First-principles data

The reaction Si2H6 → SiH2(SiH3)* + H* (opening one of the surface's Si-Ge bonds) on Si0.5Ge0.5(100)-(2×1), with one Cl on each dimer atom (1.22 nm² cell) was studied in optB88-vdW//r²SCAN+rVV10 (remark: not checked against measurements; one random arrangement of the alloy), where its energy change from isolated reactants to adsorbed products, surface annealed equals 0.16 eV.